First-principles data

At the r²SCAN level, nitrogen on oxygen's site with extra hydrogen near the interface of amorphous SiO2 on amorphous InGaZnO4, model 2 (1.5 Å into the amorphous InGaZnO4 from interface 1) (remark: one site in one model; not checked against measurements) shows a binding energy (positive if bound) relative to interstitial H 5.0 Å into the amorphous InGaZnO4, Fermi level at mid-gap of amorphous InGaZnO4 of 0.85 eV and a binding energy of H relative to interstitial H at 5.0 Å into the amorphous InGaZnO4, positive for bound, EF at the a-InGaZnO4 CBM of 1.80 eV.